| Crystal | Symmetry | System | Functional | Compression modulus [GPa] |
|---|---|---|---|---|
| RuTi4Al5 | P4/mmm | - | r²SCAN | 129 |
| Pd2NiSi4 | #12 | - | MACE-MPA-0 (machine-learned potential) | 133 |
| CaAg2SnSSe3 | #1 | - | MACE-MPA-0 (machine-learned potential) | 24 |
| Co2IrAl4 | R-3m | on the lattice of Co2NiAl4 | r²SCAN | 209 |